We ran LC-ωPBE-D3(BJ)/SMD//B3LYP-D4 with no outer waters on the aqueous equilibrium [In(H2O)6]³⁺ + C7H5N2⁻ ⇌ [In(C7H6N2)(OH)(H2O)4]²⁺ + H2O (ligand, in any protonation state: benzimidazole) (remark: the same calculation in ωB97M-V/SMD missed its lab check; the method's mean absolute error on like measurements is 8.8 log units) and found that its base-10 logarithm of the binding constant K at 25 °C is 23.1.
When the aqueous equilibrium [CrCl3(H2O)3] + Cl⁻ ⇌ [CrCl4(H2O)2]⁻ + H2O is calculated with ωB97M-V/C-PCM//B3LYP-D4 with no outer waters (remark: the same calculation in ωB97M-V/SMD missed its lab check), the base-10 logarithm of the binding constant K at 25 °C is 2.2.
When the formation of [BiF(H2O)7]²⁺ from [Bi(H2O)8]³⁺ and F⁻ in aqueous solution with release of H2O is calculated with ωB97M-V/C-PCM//B3LYP-D4 with no outer waters (remark: the same calculation in ωB97M-V/SMD missed its lab check), the base-10 logarithm of the binding constant K at 25 °C is 27.4.
When the reaction of [Cd(H2O)7]²⁺ with NH2OH in water to give [Cd(NH2OH)(H2O)5]²⁺ and 2 H2O (ligand, in any protonation state: hydroxylamine) is calculated with PBE0-D3(BJ)/SMD//B3LYP-D4 with 12 explicit outer waters (remark: the same calculation in ωB97M-V/SMD missed its lab check; the method's mean absolute error on like measurements is 2.2 log units), the base-10 logarithm of the binding constant K at 25 °C is 4.9.
When the aqueous equilibrium [Cd(H2O)7]²⁺ + F⁻ ⇌ [CdF(H2O)5]⁺ + 2 H2O is calculated with ωB97M-V/SMD//B3LYP-D4 with 12 explicit outer waters (remark: this method missed its lab check; the method's mean absolute error on like measurements is 1.8 log units), the base-10 logarithm of the binding constant K at 25 °C is 1.4 and the standard reaction Gibbs energy at 25 °C is -8.3 kJ mol⁻¹.
We ran ωB97M-V/SMD//B3LYP-D4 with no outer waters on the aqueous complexation reaction [Co(H2O)6]2+ + C2H3N = [Co(C2H3N)(H2O)5]2+ + H2O (ligand, in any protonation state: acetonitrile) (remark: this method missed its lab check; the method's mean absolute error on like measurements is 8.1 log units) and found that its base-10 logarithm of the binding constant K at 25 °C is -0.5 and its standard reaction Gibbs energy at 25 °C is 2.7 kJ mol⁻¹.
We ran PBE0-D3(BJ)/SMD//B3LYP-D4 with 12 explicit outer waters on the formation of [Cr(HPO4)(H2O)5]⁺ and H2O from [Cr(H2O)6]³⁺ and HPO4²⁻ in aqueous solution (ligand, in any protonation state: phosphate) (remark: the same calculation in ωB97M-V/SMD missed its lab check; the method's mean absolute error on like measurements is 2.2 log units) and found that its base-10 logarithm of the binding constant K at 25 °C is 10.6.
We ran ωB97M-V/SMD//B3LYP-D4 with no outer waters on the aqueous complexation reaction [Cu(H2O)6]2+ + CH4N2S = [Cu(CH4N2S)(H2O)5]2+ + H2O (ligand, in any protonation state: thiourea) (remark: this method missed its lab check; the method's mean absolute error on like measurements is 8.1 log units; a structure keeps a stray imaginary mode) and found that its base-10 logarithm of the binding constant K at 25 °C is 2.6 and its standard reaction Gibbs energy at 25 °C is -14.7 kJ mol⁻¹.